First-principles data

When the recoil ejection of Hf from the surface of reconstructed m-HfO2(001) with S_O substitutions at 11.4 nm⁻², introduced after reconstruction of the bare surface (kick along the outward normal to the Hf atom, which has 2 Hf-O and 5 Hf-S bonds to the surface and lies 1.36 Å below the highest atom, 1.06 nm² cell at 0 K, one trajectory after a recoil of 21.3 eV, the departing fragment being the kicked atoms with any ligands that hung on them, less any that have broken away) is calculated with r²SCAN molecular dynamics, the force pulling the departing fragment back (at 10.59 fs) is 4.95 eV/Å, the force pulling the departing fragment back (at 22.62 fs) is 4.58 eV/Å, the force pulling the departing fragment back (at 35.52 fs) is 2.92 eV/Å, the force pulling the departing fragment back (at 46.81 fs) is 2.93 eV/Å, the force pulling the departing fragment back (at 61.08 fs) is 3.43 eV/Å and the force pulling the departing fragment back (at 73.75 fs) is 4.33 eV/Å.